Calculated properties

[r²SCAN+rVV10] stack of two MoCu₂Se₄ monolayers: normal stiffness = 56.4 GPa/nm, shear stiffness = 22.9 GPa/nm, gap between the layers' outermost nuclei = 2.569 Å
[r2SCAN] Y₃Si₅/GaN(0001̄) Schottky contact: interface energy = 0.13 J/m²
[r²SCAN+rVV10] WTeS on PtSeS: binding energy = 16.19 meV/Å², spacing = 3.305 Å, interface dipole = -0.033 eV
[r²SCAN+rVV10] hexagonal NbSi₂(0001)/trigonal GeO₂(101̄0) stack: shortest distance across = 1.70 Å